[Y(C₃H₂O₄)(OH)(H₂O)₄] species in an aqueous medium, pentagonal bipyramidal, singlet, ligand bound by 2 carboxyl O; ligand, in any protonation state: malonate
functional: ωB97M-V/SMD//B3LYP-D4 with no outer waters
Y–O(carboxy) WBI: 0.41
Wiberg bond index (WBI) between Y and the hydroxo ligand: 0.83
minimum Y–water Wiberg bond order: 0.27
highest WBI among the Y–H2O bonds: 0.29